With PBEsol, we obtain for Ca2TiTaO6 in P4/mmm, No. 123 an energy of formation of -3.09 eV per atom. With LDA, we obtain for MgZnO2 in Pmn21, No. 31 an energy of formation of -2.17 eV per atom.